Computed values

r2SCAN + SOC predicts that electrons in ScTaS4 (P2/m) (remark: The undoped crystal's own electrons and holes change the coefficient by 10 μV/K or more up to 10¹⁹ per cm³ at 600 K and up to 10²⁰ at 900 K, and the second set's often at heavier doping and lower temperature too. Those values hang on the gap, and on giving electrons and holes the same relaxation time. r2SCAN usually makes a gap too narrow. HSE06 gives these bands a gap of 0.70 eV) has a Seebeck coefficient at 600 K (doping 1e+18 per cm³) of -108 μV/K, a Seebeck coefficient at 600 K (doping 1e+19 per cm³) of -278 μV/K, a Seebeck coefficient at 600 K (doping 1e+20 per cm³) of -246 μV/K and a Seebeck coefficient at 600 K (doping 1e+21 per cm³) of -73 μV/K.
HSE06 + SOC predicts that electrons in half-Heusler ScNiSb (F-43m) has a Seebeck coefficient at 600 K (doping 1e+18 per cm³) of -30 μV/K, a Seebeck coefficient at 600 K (doping 1e+19 per cm³) of -353 μV/K, a Seebeck coefficient at 600 K (doping 1e+20 per cm³) of -270 μV/K and a Seebeck coefficient at 600 K (doping 1e+21 per cm³) of -98 μV/K.
HSE06 + SOC gives electron transport in Na$_{3}$Ga(HPO$_{4}$)(PO$_{4}$)(OH) (C2/m) a Seebeck coefficient at 600 K (doping 1e+18 per cm³) of -492 μV/K, a Seebeck coefficient at 600 K (doping 1e+19 per cm³) of -297 μV/K and a Seebeck coefficient at 600 K (doping 1e+20 per cm³) of -123 μV/K.
r2SCAN + SOC gives electrons in Zr6O11 (Pmm2) (remark: The undoped crystal's own electrons and holes change the coefficient by 10 μV/K or more up to 10¹⁸ per cm³ at 600 K and up to 10¹⁹ at 900 K, and the second set's often at heavier doping and lower temperature too. Those values hang on the gap, and on giving electrons and holes the same relaxation time. r2SCAN usually makes a gap too narrow. HSE06 gives these bands a gap of 1.15 eV) a Seebeck coefficient at 600 K (doping 1e+18 per cm³) of -504 μV/K, a Seebeck coefficient at 600 K (doping 1e+19 per cm³) of -461 μV/K, a Seebeck coefficient at 600 K (doping 1e+20 per cm³) of -266 μV/K and a Seebeck coefficient at 600 K (doping 1e+21 per cm³) of -80 μV/K.